Compound & Space group & Functional & Result \\
\hline
ordered Hg0.25Cd0.75Se(120) surface & Pmn2_1, orthorhombic & r²SCAN+rVV10 & surface energy γ 0.37 J m⁻² \\
Sc4As3 & I-43d & r²SCAN & calculated energy gap 0.00 eV \\